Crystal; Space group; Method; Result
tantalum pentoxide; C2; the Bethe-Salpeter equation (on r2SCAN's bands); "total oscillator strength of the first bright exciton 0.64 per nm³; height of the lowest singlet exciton above the lowest triplet 53.9 meV; binding energy of the lowest singlet exciton by the Bethe-Salpeter equation 0.567 eV; height of the first bright exciton above the lowest singlet 0.000 meV"
NbReB₂; Amm2; r²SCAN; energy of formation -0.5 eV per atom
OsO₂Cl; P4/mmm; PBEsol; volume 17 Å³ per atom
BaPb₃; Pm3̄m; PBE; net moment 0.0 μB per atom